Calculated properties

orthorhombic Sr2PdPtPb6 in Amm2 by r2SCAN meta-GGA (remark: without LO-TO splitting) -> top zone-centre optical mode 161 cm⁻¹
orthorhombic Y2AgGe in Amm2 by AM05 (remark: without LO-TO splitting) -> top zone-centre optical mode 191 cm⁻¹
Ta5Hg in P4/mmm, on the lattice of Zr5Hg by HSE06 hybrid DFT (remark: without LO-TO splitting) -> top zone-centre optical mode 169 cm⁻¹
rhombohedral Ga7P2AsSb4 in R3m by r2SCAN meta-GGA (remark: without LO-TO splitting) -> top zone-centre optical mode 351 cm⁻¹
orthorhombic ZnHg2SSe2 in Cmc21 by DFT (PBEsol) (remark: without LO-TO splitting) -> top zone-centre optical mode 305 cm⁻¹
ScZnAlO4 in Imma by DFT (PBEsol) (remark: without LO-TO splitting) -> top zone-centre optical mode 677 cm⁻¹
rhombohedral zirconium(IV) telluride in R-3m by BEEF-vdW (remark: without LO-TO splitting) -> top zone-centre optical mode 203 cm⁻¹
rhombohedral Ge2Si3C2 in R3m, at a pressure of 4 GPa by MACE-MPA-0 (machine-learned potential) (remark: without LO-TO splitting) -> top zone-centre optical mode 704 cm⁻¹